Calculated properties

With PET-MAD-S 1.6 (machine-learned potential), we obtain for Y4BSeS2 in P2/m a relative energy vs. Cmmm ordering of 36.47 meV atom⁻¹. Calculations on ordered Ba₀.₂₅Ca₀.₇₅S in Cmmm, no. 65 (P-1 site ordering) with PBEsol yield a relative energy vs. Cmmm ordering of 0.001 meV atom⁻¹. With HSE06, we obtain for Zr4C2NO in P2/m (remark: doubtful: it includes the strain energy of another functional's geometry) a relative energy vs. Cmmm ordering of -20.07 meV atom⁻¹. Calculations on Ba3CaTe2Se2 in Imm2 with PBEsol yield a relative energy vs. Cmmm ordering of -25.59 meV atom⁻¹. Calculations on Ag2AuCu5 in Imma with GAM (remark: doubtful: it includes the strain energy of another functional's geometry) yield a relative energy vs. Cmmm ordering of -7.273 meV atom⁻¹. Calculations on Y₄IrTe₃ in Cmmm, no. 65 (Imma site ordering) with optB88-vdW (remark: doubtful: it includes the strain energy of another functional's geometry) yield a relative energy vs. Cmmm ordering of -0.032 meV atom⁻¹. With LDA, we obtain for Na₂PbI₄ in Imma, no. 74 (Imma-ordered, unlike-pair fraction 62%) (remark: doubtful: it includes the strain energy of another functional's geometry) a relative energy vs. Cmmm ordering of 44.16 meV atom⁻¹. Calculations on MgCd3O4 in Cmmm (P2/m order) with PBEsol+D3(BJ) (remark: doubtful: it includes the strain energy of another functional's geometry) yield a relative energy vs. Cmmm ordering of 0.005 meV atom⁻¹.